DFT results

Al(C₂H₅)Cl₂_ads → Al(C₂H₅)Cl_ads + Cl_ads on aluminum-terminated Ni₂Al₃(101̄1) was studied in rev-vdW-DF2, where its Al-Cl bond length in the transition state (breaking bond) equals 3.42 Å, its absolute value of the transition-state imaginary frequency, frozen slab equals 69 cm⁻¹, its net Bader charge of the adsorbate at the transition state equals -1.46 e and its change in forward activation energy on including zero-point energy equals -0.02 eV.
a single Cl atom adsorbed on Rh(111) was studied in r²SCAN+rVV10 (remark: not checked against measurements; the slab's magnetism may be an artefact), where its energy change on adsorbing an isolated atom on the surface (negative if bound) equals -3.766 eV.
Within r2SCAN meta-GGA, diffusion of the interstitial Al along the Σ13 (510)[001] symmetric tilt grain boundary in rock-salt TiN (remark: not checked against measurements) is found to have a barrier height for diffusive migration along [001] of 0.66 eV.
Within LAK on r²SCAN geometries, bulk BAs (F-43m) in which Mg substitutes for 6.25% of the B (N_Mg = 2.3×10²¹ cm⁻³) (neutral dopants in a periodic supercell, undoped r2SCAN lattice parameters, without SOC) (remark: not checked against measurements) is found to have a Fermi level position below the valence band maximum of the undoped host at the same hole concentration with a jellium background of 0.587 eV.
S on O's site near the interface of amorphous Al2O3 on monolayer MoS2 (6.6 Å into the amorphous Al2O3 from interface 1, at a site bonded to 3 Al, Fermi level at the VBM of monolayer MoS2, against orthorhombic S8 and O2 molecules) was studied in HISS (remark: one site in one model; not checked against measurements), where its E_f (q = +1) equals 4.15 eV and its E_f (q = 0) equals 4.15 eV.
aqueous-phase acid hydrolysis by H₃O⁺ of the Si–O linkage in titanium silicate modeled as the cluster Si(OH)₃-OTi(OH)₃ (with 3 extra explicit water molecules and 1 M etchant, via an associative route) was studied in r²SCAN-D4/SMD//B3LYP-D4 (remark: this method missed its lab check; the metal has fewer neighbors than in many solids, so may react far more easily than its film; the metal may hold too few waters; forms with a further bridge, which can be much lower, were left out), where its overall free-energy barrier ΔG‡ (25 °C, largest climb from the reactants or any earlier minimum) equals 47.5 kJ mol⁻¹ and its log10(k_Eyring/s⁻¹) per bond at 25 °C with 1 mol/L etchant equals 4.5.
The ligand transfer F* + SiI(CH3)3 → I* + SiF(CH3)3, which hands I to the added Al atom (originally bonded to 5 F) on α-AlF₃(011̄2) with one extra AlF₃ formula unit (surface unit cell of 1.92 nm²) was studied in r²SCAN+rVV10, where its ZPE correction to the activation energy from the adsorbed state equals -0.04 eV, its ZPE correction to ETS (referenced to separated reactants) equals -0.03 eV and its zero-point correction to the adsorption energy before reaction equals 0.01 eV.
Within r²SCAN+rVV10//rev-vdW-DF2, solid Hf(hmds)2(NMe2)Cl (molecular crystal, SG P21/c, 8 f.u./primitive cell, hypothetical packing modeled on the Zr analog) (remark: the same calculation in rev-vdW-DF2 missed its lab check on differences between like compounds) is found to have a static-lattice sublimation energy of 131.8 kJ mol⁻¹ and a heat of sublimation at 298 K (approximated as static energy − 2RT) of 126.9 kJ mol⁻¹.
Within DD-PBE0 on HSE06 geometries, the As-S pair (As_Si–S_O) in alpha-quartz O₂Si (charge 0, spin 1/2, about C1 symmetry, nucleus: Si with 4 O at 1.61 to 1.62 Å, 3.96 Å from the atom with the most spin) is found to have a site spin magnetisation (Voronoi-cell integration) of 0.002 electrons.
Within HSE06 on r²SCAN geometries, the O atom (of those within 4 Å) whose 1s level changes most at an O vacancy (charge +2) in InGaZnO₄ in the amorphous phase (remark: such values missed their lab check; a learned potential made the glass; some sites include a lasting rearrangement of the glass) is found to have a mean absolute ¹⁷O NQCC (C_Q) of 71 oxygen sites of 3.86 MHz, a minimum magnitude of the ¹⁷O quadrupolar coupling constant C_Q over 71 sites of 1.01 MHz, a ¹⁷O NMR quadrupolar coupling magnitude abs(C_Q), highest of 71 sites of 7.15 MHz, a 1σ variation over 71 sites in the unsigned ¹⁷O NMR quadrupolar coupling C_Q of 1.51 MHz and a mean absolute ¹⁷O NQCC (C_Q) for the 5 sites with a first coordination shell of 2 In and 1 Ga of 5.04 MHz.
the gas-phase protolysis Ti(N(CH3)2)2Cl2 + HCl → Ti(N(CH3)2)Cl3 + HN(CH3)2 was studied in PW6B95-D3(BJ)//ωB97X-D3(BJ) (remark: the same calculation in ωB97M-V missed its lab check on activation energies), where its activation enthalpy ΔH‡ at 298 K for the singlet pathway from isolated reactants equals -10.2 kJ mol⁻¹.
an isolated Nb adatom at a close-packed step of the Nb(110) surface was studied in transition-state theory on r²SCAN+rVV10 with PBEsol's prefactor (remark: this method missed its lab check on barriers; the slab's magnetism may be an artefact; the prefactor is assumed, and may be tenfold off), where its exchange rate per path for step descent at 25 °C equals 8.7e+07 s⁻¹, its exchange rate per path for step descent at 100 °C equals 6.2e+08 s⁻¹, its exchange rate per path for step descent at 250 °C equals 5.7e+09 s⁻¹ and its exchange rate per path for step descent at 400 °C equals 2e+10 s⁻¹.
An O atom (bonded to 3 In and 1 Ga; 3.46 Å from the defect) at an O vacancy holding two H (charge +2; as one H on metal and a hydroxyl; the missing O was bonded to 2 In and 2 Ga; nearest metals Ga at 1.7 Å, In at 2.3 Å, In at 2.4 Å, Ga at 2.6 Å and In at 3.5 Å) in amorphous mixed oxide of indium, gallium and zinc in the atomic proportions 3:2:1 was studied in r2SCAN meta-GGA (remark: such values missed their lab check; a learned potential made the glass), where its ¹⁷O quadrupole coupling C_Q (eQV_zz/h) equals 2.82 MHz and its asymmetry parameter of the nuclear quadrupole interaction equals 0.68.
Within finite-field PBEsol, those unreacted O-H bonds that were held in place (3 per cell) around the step O-H* + SiMe3(NMe2) → O-SiMe3* + HNMe2 on AlN(101̄0) with OH and H coadsorbed one per site on all first-layer Al and N atoms respectively (0.9 nm² supercell) (remark: not checked against measurements; each bond is taken as a local mode) is found to have a sum of the infrared intensities of their stretching vibrations before the step, for light polarized along the surface normal of 31 km/mol.
a bilayer of WSiGeN4 (N-Si-N-W-N-Ge-N from the bottom) on MoSi2N4 in AbBcBbA AbBcBbA stacking (site order bottom to top, uppercase = anion, coherently strained layers) was studied in rev-vdW-DF2 (remark: not checked against measurements), where its energy relative to AbBcBbA BcCaCcB stacking equals 59.95 meV per unit cell, its interlayer separation measured between the facing planes of atoms equals 3.494 Å and its electrostatic potential difference (vacuum above minus vacuum below) equals -547.7 mV.
An ordered monolayer of the phosphonic acid C18H39O3P (R-PO(OH)2 → RPO3H* + ½ H2, R = octadecyl) on bare Ni(111) (4.81 molecules per nm², 1 per cell) was studied in BEEF-vdW on rev-vdW-DF2 geometries (remark: not checked against measurements; uncertain by about 0.2 μB), where its adsorption-induced change in the spin magnetic moment of the ferromagnetic slab equals 0.2 μB per molecule.